Simulation summary

| Formula | Symmetry | System | Method | Result |
|---|---|---|---|---|
| InGa4AlN6 | P3m1 | - | DFT-PBE | unit-cell parameter a 3.257 Å; lattice constant c 16.00 Å |
| Sc₃BIn | R3̄m | C replacing B, 1 out of 7 | DFT-PBEsol | unit-cell parameter a 6.532 Å; lattice constant c 7.993 Å; average nearest-neighbor distance at the 6-coordinate dopant site 2.262 Å; volumetric strain based on volume per atom -1.283 % |
| S phase (MgCuAl₂) | - | Li replacing Cu, 25% Li substitution | DFT-r2SCAN | unit-cell parameter a 4.037 Å; unit cell dimension b 9.240 Å; lattice constant c 7.073 Å; average nearest-neighbor distance at the 9-coordinate dopant site 2.652 Å; volumetric strain based on volume per atom 1.935 % |
| SrCaCu₂O₄ | P4/mmm | - | DFT-PBEsol | unit-cell parameter a 3.858 Å; lattice constant c 6.586 Å |